DFT results

Formula	Functional	net charge of the adsorbed species by Bader analysis [e]	Work function change upon adsorption at one adsorbate per 0.85 nm² [eV]	Highest harmonic wavenumber of the adsorbate [cm^-1]
CHC(O)CHCO on Co(0001)	rev-vdW-DF2	-1.56	-0.07	3030